DFT results

[harmonic transition-state theory on RPBE//rev-vdW-DF2] Al(C₂H₅)(CH₃O)* → Al(CH₃O)* + C₂H₅* on aluminum-terminated D0₂₃-phase ZrAl₃(110): log10 of the forward rate constant in s⁻¹ at 200 °C = 2.7, log10 of the forward rate constant in s⁻¹ at 300 °C = 4.3, log10 of the forward rate constant in s⁻¹ at 400 °C = 5.4, log₁₀(k_−1/s⁻¹), reverse step, per site with θ = 1 for each reacting adsorbate, T = 300 °C = 10.8
[harmonic transition-state theory on r2SCAN+rVV10//rev-vdW-DF2] dissociation of adsorbed CH₃CH₂I into adsorbed C₂H₅ and I on CH₂CHCHCH₂-precovered Ru(0001) (2.0 CH₂CHCHCH₂ per nm²), A = 1.02 nm² (remark: the same calculation in rev-vdW-DF2 missed its lab check on clean surfaces' barriers; the barrier may be too low, as DFT didn't follow the whole path): log10 of the forward rate constant in s⁻¹ at 200 °C = 13.0, log10 of the forward rate constant in s⁻¹ at 300 °C = 13.1, log10 of the forward rate constant in s⁻¹ at 400 °C = 13.1, log₁₀(k_−1/s⁻¹), reverse step, per site with θ = 1 for each reacting adsorbate, T = 300 °C = -3.5
[harmonic transition-state theory on rev-vdW-DF2] CH₃N(CH)CH₂(a) → CH₃N(CH)CH(a) + H(a) on the Pt(111) facet (remark: this method missed its lab check on barriers): log10 of the forward rate constant in s⁻¹ at 200 °C = 7.0, log10 of the forward rate constant in s⁻¹ at 300 °C = 8.0, log10 of the forward rate constant in s⁻¹ at 400 °C = 8.8, log₁₀(k_−1/s⁻¹), reverse step, per site with θ = 1 for each reacting adsorbate, T = 300 °C = 7.0
[harmonic transition-state theory on optB88-vdW//rev-vdW-DF2] the reaction Hf(NH2)Cp2Cl2* → Hf(NH2)Cp2Cl* + Cl* on Hf/N-terminated HfN(100) (remark: the same calculation in rev-vdW-DF2 missed its lab check on barriers; an adsorbate's ring lies on the surface, and has nearly left its metal): log10 of the forward rate constant in s⁻¹ at 200 °C = 7.5, log10 of the forward rate constant in s⁻¹ at 300 °C = 8.4, log10 of the forward rate constant in s⁻¹ at 400 °C = 9.0
[harmonic transition-state theory on rev-vdW-DF2] reaction Ni(CO)₄* → Ni(CO)₃* + CO* on Ni/Si-terminated NiSi(111) precovered with 4.3 I per nm², A = 1.16 nm² (remark: this method missed its lab check on clean surfaces' barriers; may be too fast, as any rise to the separated fragments isn't counted): log10 of the forward rate constant in s⁻¹ at 200 °C = 4.2, log10 of the forward rate constant in s⁻¹ at 300 °C = 5.1, log10 of the forward rate constant in s⁻¹ at 400 °C = 5.6, log10(reaction probability per collision from the gas) at 300 °C, site blocking by the layer ignored = -8.2
[harmonic transition-state theory on r2SCAN+rVV10//rev-vdW-DF2] decomposition of SiH₃CH₃* into SiH₂CH₃* and H* over Si-terminated C54 TiSi₂(111) with C₆H₆ preadsorbed at 1.7 × 10¹⁴ cm⁻², A = 1.82 nm² (remark: the same calculation in rev-vdW-DF2 missed its lab check on clean surfaces' barriers; an adsorbed state may be short-lived): log10 of the forward rate constant in s⁻¹ at 200 °C = 11.5, log10 of the forward rate constant in s⁻¹ at 300 °C = 11.6, log10 of the forward rate constant in s⁻¹ at 400 °C = 11.7
[harmonic transition-state theory on r2SCAN+rVV10//rev-vdW-DF2] reaction AlH3(N(CH3)3)* → AlH3* + N(CH3)3* on Al-terminated θ-CuAl2(001) precovered with 0.5 iPr-amd per nm², 1.83 nm² cell, iPr-amd: N,N'-diisopropylacetamidinate (remark: the same calculation in rev-vdW-DF2 missed its lab check on clean surfaces' barriers; only an estimate, as no saddle converged; may be too fast, as any rise to the separated fragments isn't counted): log10 of the forward rate constant in s⁻¹ at 200 °C = 4.9, log10 of the forward rate constant in s⁻¹ at 300 °C = 6.4, log10 of the forward rate constant in s⁻¹ at 400 °C = 7.5, log10(reaction probability per collision from the gas) at 300 °C, site blocking by the layer ignored = 0.0
[harmonic transition-state theory on optB88-vdW//rev-vdW-DF2] surface reaction SiH₄* → SiH₃* + H* on CsCl-type RuSi (110), Ru/Si-terminated, carrying 8.2 Cl per nm² beforehand, A = 0.97 nm² (remark: the same calculation in rev-vdW-DF2 missed its lab check on clean surfaces' barriers; the surface itself rearranges; the layer has a lower arrangement that the search missed; the layer rearranges into a higher form than its reference, and a lower one may exist; the search may have missed a lower arrangement of the layer): log10 of the forward rate constant in s⁻¹ at 200 °C = 8.9, log10 of the forward rate constant in s⁻¹ at 300 °C = 9.7, log10 of the forward rate constant in s⁻¹ at 400 °C = 10.2